DFT results

a-InGaZnO4 (low density, 5.24 g/cc), Zn atom (neighbours O at 1.88, 1.88 and 2.07 Å; H at 1.64 Å; nearest metal Zn at 2.78 Å; 1.64 Å from the defect) at an O vacancy holding two H (charge +1; as two H on metals; the missing O was bonded to 2 Ga and 2 Zn; nearest metals Ga at 1.8 Å, Zn at 2.1 Å, Ga at 2.7 Å, Zn at 3.0 Å and Zn at 3.6 Å) / HSE06 on r2SCAN geometries (remark: a learned potential made the glass; the structure isn't a minimum in HSE06; the isotropic part lacks core polarization; this form is never the stable one in HSE06) / isotropic part of the ⁶⁷Zn hyperfine interaction -50.7 MHz / ⁶⁷Zn hyperfine principal value (smallest in magnitude) -20.3 MHz / zinc-67 principal hyperfine parameter A of intermediate magnitude -57.3 MHz / largest-magnitude principal value of the ⁶⁷Zn hyperfine tensor -74.5 MHz